Simulation summary

- Mg7FeSi4O16 in P-1: r2SCAN+U and HSE06 highest polar longitudinal frequency 1068 cm-1
- AgInW2O8 in C2/c, No. 15, 300 K: r2SCAN meta-GGA lattice thermal conductivity 3.8 W/(m K), isotopically pure lattice thermal conductivity 3.8 W/(m K), lattice thermal conductivity in 100 nm grains 2.8 W/(m K), lattice thermal diffusivity 1.5 mm²/s, isochoric heat capacity 2.51 MJ/(m³ K), heat capacity weighted anharmonic linewidth percent of frequency 2.0
- Cu2MgSnSe4 in I-4, No. 82: r2SCAN meta-GGA (remark: may be too low, without LO-TO splitting) highest phonon frequency 294 cm-1
- BaY2O4 in Cmcm, No. 63, 300 K: r2SCAN meta-GGA frequency below which heat is carried (50%) 66 cm-1, frequency below which heat is carried (90%) 175 cm-1
- NiU3O10 in P-1: r2SCAN+U rms displacement along one axis at 298 K (Ni) 0.072 Å, rms displacement along one axis at 298 K (U) 0.062 Å, rms displacement along one axis at 298 K (O) 0.100 Å
- DyCuSn in P63/mmc: HSE06 hybrid DFT undoped Seebeck coefficient (300 K) -3 μV/K, undoped Seebeck coefficient (600 K) -7 μV/K, undoped Seebeck coefficient (900 K) -10 μV/K
- CuAuSn in I4/mmm, No. 139: r2SCAN meta-GGA highest phonon frequency 191 cm-1, mean phonon frequency 102 cm-1, Debye temperature of the mean phonon frequency 196 K, widest phonon gap 0 cm-1, zero point energy 19.0 meV/atom, isochoric specific heat at 298 K 0.193 J/(g K)
- Na3BiO3 in I-43m, No. 217, electron carriers: r2SCAN + SOC (remark: The electrons are so heavy that they may hop rather than move in bands, which the calculation assumes) Seebeck coefficient at 300 K (doping 1e+18 per cm³) -729 μV/K, Seebeck coefficient at 300 K (doping 1e+19 per cm³) -531 μV/K, Seebeck coefficient at 300 K (doping 1e+20 per cm³) -332 μV/K, Seebeck coefficient at 300 K (doping 1e+21 per cm³) -124 μV/K
- NbSeO5 in P1, No. 1: r2SCAN and r2SCAN+rVV10 electronic permittivity 4.18, ionic permittivity 18.4, refractive index 2.04, birefringence 0.349, reflectance below the gap 0.118, electronic polarisability 11.7 Å³ per formula unit
- Ba2S3 in I4_1md, No. 109: r2SCAN + SOC undoped carriers of each sign (900 K) 6.8e+15 per cm³
- Yb2RuH6 in Fm-3m, No. 225, 300 K: r2SCAN meta-GGA frequency below which heat is carried (50%) 57 cm-1, frequency below which heat is carried (90%) 103 cm-1
- Rb3SiF7 in P4/mbm, holes: r2SCAN + SOC (remark: The holes are so heavy that they may hop rather than move in bands, which the calculation assumes) Seebeck coefficient at 300 K (doping 1e+18 per cm³) 832 μV/K, Seebeck coefficient at 300 K (doping 1e+19 per cm³) 634 μV/K, Seebeck coefficient at 300 K (doping 1e+20 per cm³) 435 μV/K, Seebeck coefficient at 300 K (doping 1e+21 per cm³) 236 μV/K